Calculated properties

Pt-Zn compound PtZn3 (Pm-3m), Cu_Pt, 1 in 8 by optB88-vdW -> electronic density of states near the Fermi level (within about 0.4 eV) 0.295 states/eV per atom
La-Rh-Au compound La3Rh7Au2 (C2/m), V_Rh⁰ (6-fold site), 36-atom cell, from the pure elements by PBEsol -> ΔEf 2.27 eV
Sc-Ti-Ir compound Sc3TiIr4 (P4/mmm), (110) surface, 10.9 Å film by BLYP -> electronic density of states near the Fermi level (within about 0.2 eV) 0.677 states/eV per atom
Ru-Rh compound RuRh2 (I4/mmm) by r2SCAN -> ΔEf 0.00 eV atom⁻¹